Simulation summary

| compound | system | method | remark | energy change on moving the solute from a substitutional site in bulk Ru to the most stable segregation site [eV] |
|---|---|---|---|---|
| (21-31) twin boundary in hcp Ru with Pd solute | 1 solute atom per 0.93 nm² | RPBE | the same calculation in r2SCAN missed its lab check | -0.52 |